First-principles data

According to r2SCAN, Ti2RuIr (P4/mmm) has a cell volume per atom of 14.6 Å³/atom.